Calculated properties

Cu7P (space group Fm-3m, no. 225), neutral Cu on the P site (CuP), supercell size: 32 atoms | WC | electronic DOS in a window of about ±0.4 eV centered on the Fermi energy: 0.292 states/eV per atom
FeCoNi4S8 (space group I-4m2, no. 119), N incorporated on the S sublattice (NS) (next to 1 Co and 3 Ni), 1 out of 16 | PBEsol | electronic DOS in a window of about ±0.4 eV centered on the Fermi energy: 0.512 states/eV per atom
Zr2TiSe3Te3 (space group P3m1, no. 156) | HSE06+D3(BJ) (remark: doubtful) | electronic DOS in a window of about ±0.4 eV centered on the Fermi energy: 0.190 states/eV per atom
MgRh2 (space group Fd-3m, no. 227), Ir incorporated on the Rh sublattice (IrRh), 1 out of 16 | r2SCAN+SOC | electronic DOS in a window of about ±0.4 eV centered on the Fermi energy: 0.909 states/eV per atom
WIr3 (space group Pm-3m, no. 221), neutral interstitial O (O(i)), supercell size: 32 atoms | v2-sregTM | electronic DOS in a window of about ±0.4 eV centered on the Fermi energy: 0.698 states/eV per atom
LaNiRuGe2 (space group I-4m2, no. 119), neutral La on the Ru site (LaRu), supercell size: 25 atoms | r2SCAN | electronic DOS in a window of about ±0.4 eV centered on the Fermi energy: 0.502 states/eV per atom
Ge10Si5C (space group P1), neutral Ge vacancy (site 4 of 10), 32-atom cell | GFN1-xTB (tight binding) | electronic DOS in a window of about ±0.4 eV centered on the Fermi energy: 0.339 states/eV per atom
Rh3Co7 (space group Cm, no. 8), Ag incorporated on the Rh sublattice (AgRh) (next to 10 Co and 2 Rh), 1 out of 9 | PBEsol (remark: doubtful: it relaxed to a cell whose proportions differ from the given one's by over 8%) | electronic DOS in a window of about ±0.4 eV centered on the Fermi energy: 1.149 states/eV per atom | near-EF spin polarization: -22.55 % | total spin magnetic moment of the cell: 40.02 Bohr magnetons | highest spin moment of any atom: 1.816 Bohr magnetons
PtNi2Si3 (space group R3m, no. 160), Al incorporated on the Si sublattice (AlSi) (site 1 of 3), 1 out of 12 | PBEsol | electronic DOS in a window of about ±0.4 eV centered on the Fermi energy: 0.401 states/eV per atom
TiCoAl2 (space group P4/mmm, no. 123), neutral Al vacancy (VAl), supercell size: 32 atoms | LDA | electronic DOS in a window of about ±0.4 eV centered on the Fermi energy: 0.851 states/eV per atom
Ca3Pd9B2Ge (space group P-3m1, no. 164), S incorporated on the B sublattice (SB), 1 out of 4 | r2SCAN | electronic DOS in a window of about ±0.4 eV centered on the Fermi energy: 0.311 states/eV per atom
ZrB12 (space group Fm-3m, no. 225) | HSE06 | electronic DOS in a window of about ±0.4 eV centered on the Fermi energy: 0.086 states/eV per atom
Ca2LaYGa4Ge4 (space group C2/m) | r2SCAN+SOC | electronic DOS in a window of about ±0.4 eV centered on the Fermi energy: 0.324 states/eV per atom
Mg3Ag2Ga9 (space group C2/m, no. 12) | PBEsol+D3(BJ) | electronic DOS in a window of about ±0.4 eV centered on the Fermi energy: 0.293 states/eV per atom
Ti6C5O (space group C2/m, no. 12), neutral C vacancy (VC) (site 3 of 3), supercell size: 36 atoms | PBEsol | electronic DOS in a window of about ±0.4 eV centered on the Fermi energy: 0.272 states/eV per atom
Ti4BiN2S (space group P-6m2, no. 187), neutral Ti on the Bi site (TiBi), supercell size: 32 atoms | r2SCAN | electronic DOS in a window of about ±0.4 eV centered on the Fermi energy: 0.534 states/eV per atom
Zr2VS4Te2, Cl incorporated on the Te sublattice (Cl(Te)) (next to 2 V and 1 Zr) in a sheet, 1 out of 6 | PBEsol | electronic DOS in a window of about ±0.4 eV centered on the Fermi energy: 0.387 states/eV per atom | near-EF spin polarization: 55.69 % | total spin magnetic moment of the cell: 4.653 Bohr magnetons | highest spin moment of any atom: 1.338 Bohr magnetons
IrInO4 (space group I41md, no. 109) | TM | electronic DOS in a window of about ±0.4 eV centered on the Fermi energy: 0.565 states/eV per atom
Sc2NbSi2 (space group P4/mbm) | r2SCAN | electronic DOS in a window of about ±0.4 eV centered on the Fermi energy: 0.756 states/eV per atom
Hf2Pt9Ga (space group P4/mmm, no. 123), neutral Hf vacancy (VHf), supercell size: 24 atoms | r2SCAN+SOC | electronic DOS in a window of about ±0.4 eV centered on the Fermi energy: 0.622 states/eV per atom
purple plague (AuAl2) (space group Fm-3m, no. 225), Nb incorporated on the Al sublattice (NbAl), 1 out of 16 | r2SCAN+SOC | electronic DOS in a window of about ±0.4 eV centered on the Fermi energy: 0.282 states/eV per atom
Pt9InSn2 (space group P4/mmm, no. 123), neutral Pt vacancy (VPt) (site 3 of 4), supercell size: 24 atoms | r2SCAN+D3(BJ)-ATM | electronic DOS in a window of about ±0.4 eV centered on the Fermi energy: 0.483 states/eV per atom
ordered W0.5Mo0.5P1.25As0.75 (space group Cm, no. 8) | r2SCAN+SOC | electronic DOS in a window of about ±0.4 eV centered on the Fermi energy: 0.196 states/eV per atom
TaPd9Sb2 (space group P4/mmm), Zn substituting for Pd (site 1 of 4), 5.56% Zn | PBEsol | electronic DOS in a window of about ±0.4 eV centered on the Fermi energy: 0.673 states/eV per atom
Ag2CuAl2 (space group R3m, no. 160), Ni incorporated on the Cu sublattice (NiCu), 1 out of 7 | r2SCAN | electronic DOS in a window of about ±0.4 eV centered on the Fermi energy: 0.299 states/eV per atom
MnNi6Zn (space group P-6m2, no. 187) | r2SCAN | electronic DOS in a window of about ±0.4 eV centered on the Fermi energy: 0.725 states/eV per atom | near-EF spin polarization: -48.42 % | highest spin moment of any atom: 3.637 Bohr magnetons
W2IrRh5 (space group Amm2, no. 38) | HSE12s | electronic DOS in a window of about ±0.4 eV centered on the Fermi energy: 0.530 states/eV per atom
Y3RhSi3 (space group P-1, no. 2), Bi incorporated on the Si sublattice (BiSi) (next to 1 Rh, 1 Si and 7 Y), 1 out of 12 | PBEsol | electronic DOS in a window of about ±0.4 eV centered on the Fermi energy: 0.573 states/eV per atom
Ru5Ni2Al7 (space group P4/mmm), Co substituting for Ru (next to 8 Al, 2 Ni and 4 Ru), 20% Co | PBEsol | electronic DOS in a window of about ±0.4 eV centered on the Fermi energy: 0.587 states/eV per atom | near-EF spin polarization: 1.48 % | total spin magnetic moment of the cell: 0.276 Bohr magnetons | highest spin moment of any atom: 0.349 Bohr magnetons
BaSr4InAl5 (space group P-6m2, no. 187), Sn incorporated on the Al sublattice (SnAl) (3-fold site), 1 out of 20 | HISS | electronic DOS in a window of about ±0.4 eV centered on the Fermi energy: 0.471 states/eV per atom
Ca3Cu2Mn2As4 (space group P-3m1, no. 164) | r2SCAN | electronic DOS in a window of about ±0.4 eV centered on the Fermi energy: 0.153 states/eV per atom | highest spin moment of any atom: 4.159 Bohr magnetons
Nb2CrFe3 (space group R-3m, no. 166) | r2SCAN | electronic DOS in a window of about ±0.4 eV centered on the Fermi energy: 1.272 states/eV per atom